DFT results

Q: What does r2SCAN meta-GGA give for P_N in β-Si3N4 (charge +2, on the N site with 3 Si at 1.73 Å, atom: N with 1 P at 1.85 Å and 3 Si at 1.92 Å, 1.8 Å from the defect)?
A: The Bader charge of N (ground state) is -2.15 e and the change in the Bader charge of N (from the perfect crystal) is 0.16 e.